{"compound": "Sb2OSTe", "space_group": "C2/m, No. 12", "method": "r2SCAN+D3(BJ)", "average distance from Te to its 3 nearest neighbors [Å]": 2.953}
{"compound": "Lu4TeS5", "space_group": "Pm", "method": "HSE06", "average distance from Te to its 3 nearest neighbors [Å]": 2.913, "average distance from S to its 3 nearest neighbors [Å]": 2.688}